Task: estimate the r²SCAN+rVV10 result for Ag3LaSb2 (P-3m1).
Answer: density 8.32 g/cm³, energy above competing phases 72 meV/atom and cohesive energy 3.72 eV/atom

Q: What does r²SCAN+U give for copper cobaltite (P-1)?
A: The density is 6.00 g/cm³ and the energy above competing phases is 81 meV/atom.

Q: What does r2SCAN meta-GGA give for Y2Ba3P4 (Cmcm)?
A: The density is 4.15 g/cm³, the energy above competing phases is 112 meV/atom and the cohesive energy is 4.51 eV/atom.

Q: What does r²SCAN+rVV10 give for TaCN3 (R-3)?
A: The density is 7.53 g/cm³, the energy above competing phases is 181 meV/atom and the cohesive energy is 6.62 eV/atom.

Q: What does r²SCAN+rVV10 give for ScSb3Te6 (Pm)?
A: The density is 6.03 g/cm³, the energy above competing phases is 3 meV/atom and the cohesive energy is 3.22 eV/atom.

Q: What does r2SCAN meta-GGA give for PdScB (Fmmm)?
A: The density is 6.73 g/cm³, the energy above competing phases is 89 meV/atom, the cohesive energy is 5.59 eV/atom and the states at Fermi level is 0.30 per eV per atom.

Task: estimate the r²SCAN+rVV10 result for Bi3Cu (P-1).
Answer: density 9.74 g/cm³, energy above competing phases 23 meV/atom, cohesive energy 2.92 eV/atom and states at Fermi level 0.19 per eV per atom

Task: estimate the r2SCAN meta-GGA result for CuNiFe2 (P4/mmm).
Answer: density 8.48 g/cm³, energy above competing phases 75 meV/atom, cohesive energy 4.45 eV/atom and states at Fermi level 0.55 per eV per atom

Q: What does r2SCAN meta-GGA give for Zn3BN3 (R-3)?
A: The density is 4.96 g/cm³, the energy above competing phases is 59 meV/atom and the cohesive energy is 3.92 eV/atom.

Task: estimate the r2SCAN meta-GGA result for VTiLaO6 (P4mm).
Answer: density 4.97 g/cm³, energy above competing phases 155 meV/atom and cohesive energy 6.51 eV/atom

Q: What does r²SCAN+rVV10 give for Ga2O2(SeO3) (P-1)?
A: The density is 5.24 g/cm³, the energy above competing phases is 34 meV/atom and the cohesive energy is 4.47 eV/atom.

Q: What does r2SCAN meta-GGA give for Sc7Ni3P3S5 (Pmm2)?
A: The density is 3.95 g/cm³, the energy above competing phases is 39 meV/atom, the cohesive energy is 5.42 eV/atom and the states at Fermi level is 0.37 per eV per atom.

Q: What does r2SCAN meta-GGA give for Cu2Mg2O3 (Pmm2)?
A: The density is 5.24 g/cm³, the energy above competing phases is 44 meV/atom, the cohesive energy is 4.69 eV/atom and the states at Fermi level is 0.07 per eV per atom.

Task: estimate the r2SCAN meta-GGA result for VCrCoCaSe6 (C2).
Answer: density 4.90 g/cm³, energy above competing phases 86 meV/atom and cohesive energy 3.96 eV/atom

Q: What does r²SCAN+rVV10 give for Ag2Se3 (R-3m) (no spin)?
A: The density is 6.69 g/cm³, the cohesive energy is 2.94 eV/atom and the states at Fermi level is 0.574 per eV per atom.

Task: estimate the r2SCAN meta-GGA result for YMn4C3 (P4/mmm).
Answer: density 6.51 g/cm³, cohesive energy 5.01 eV/atom and states at Fermi level 0.397 per eV per atom

Task: estimate the r²SCAN+U+rVV10 result for TiPb3O4 (Pm).
Answer: density 9.05 g/cm³, energy above competing phases 23 meV/atom and states at Fermi level 0.08 per eV per atom

Q: What does r2SCAN meta-GGA give for MnCo2CuInSi (R3m)?
A: The density is 7.80 g/cm³, the energy above competing phases is 151 meV/atom, the cohesive energy is 4.14 eV/atom and the states at Fermi level is 0.40 per eV per atom.

Q: What does r²SCAN+U give for CoZnSr2O4 (P2_1/c)?
A: The density is 5.49 g/cm³ and the energy above competing phases is 1 meV/atom.

Q: What does r2SCAN meta-GGA give for ZrAu4O4 (Immm)?
A: The density is 10.91 g/cm³, the energy above competing phases is 200 meV/atom and the cohesive energy is 4.52 eV/atom.

Task: estimate the r²SCAN+U result for Mn3Li2GeO6 (P-31m).
Answer: density 4.56 g/cm³ and energy above competing phases 126 meV/atom

Task: estimate the r²SCAN+rVV10 result for Ir2VO7 (Pnma).
Answer: density 8.14 g/cm³, energy above competing phases 62 meV/atom, cohesive energy 5.42 eV/atom and states at Fermi level 0.25 per eV per atom

Task: estimate the r2SCAN meta-GGA result for Ni5TiGe (I4mm).
Answer: density 8.55 g/cm³, energy above competing phases 29 meV/atom, cohesive energy 4.91 eV/atom and states at Fermi level 0.36 per eV per atom

Task: estimate the r2SCAN meta-GGA result for TaAgBa2O5 (Cmcm).
Answer: density 7.32 g/cm³, energy above competing phases 34 meV/atom and cohesive energy 5.93 eV/atom